compound & symmetry & case & functional & remark & result \\
\hline
Ac$_{2}$Pd$_{6}$Si & R-3m, No. 166 & (10-11) face & RPBE & on (10−11), C next to Pd, O to Ac and Pd & barrier to splitting gaseous CO2 in RPBE 0.65 eV; barrier to splitting adsorbed CO2 in RPBE 1.13 eV; transition-state energy for splitting CO2 in RPBE 0.65 eV; energy of CO2's fragments side by side in RPBE 0.19 eV \\
TiPt5Si & P4/mmm & (001) surface & RPBE & on (001), nearest to Pt and Si & barrier to splitting gaseous CO2 in RPBE 0.66 eV; transition-state energy for splitting CO2 in RPBE 0.66 eV \\
FeNi$_{2}$Zn & Pmma, No. 51 & (001) face & RPBE & on (001), C next to Ni, O to Ni and Zn & barrier to splitting gaseous CO2 in RPBE 1.15 eV; transition-state energy for splitting CO2 in RPBE 1.15 eV; energy of CO2's fragments side by side in RPBE 0.32 eV \\